GGA-PBEsol run on Nb2TiC3 (C2/m, No. 12), neutral point defect Ti_Nb (site 2 of 3), relative to the pure elements, supercell of 36 atoms finished: ΔEf = -0.64 eV
PET-OMat-S (machine-learned potential) run on Ti12Al3CdP2 (P-6, No. 174) finished: average volume per atom = 16.7 Å³/atom
HSE06 hybrid DFT run on HgZnSn2Sb4 (I-4, No. 82), point defect Al_Sn (site 2 of 2), 1/8 substitution finished: ΔE_sub = -0.10 eV
r²SCAN+D3(BJ)-ATM run on ZnAlNO (Pca21), (100) surface, 8.2 Å film finished: EA = 3.47 eV
GGA-PBEsol run on MgNiSi (P4/nmm) finished: bulk modulus K = 98 GPa
v2-sregTM run on ZrInSn(001) slab (Cmcm, No. 63), 10.4 Å slab finished: work function = 4.13 eV
HSE06 hybrid DFT run on Zr3TiWSi3 (P-6c2), Sc substituting for Zr, 1 in 12 finished: density of states within about 0.4 eV of the Fermi energy = 0.418 states/eV per atom
N12 run on Ti3Ru4Zn(11-20) slab (R-3m, No. 166), 10.7 Å slab finished: density of states within about 0.2 eV of the Fermi energy = 0.680 states/eV per atom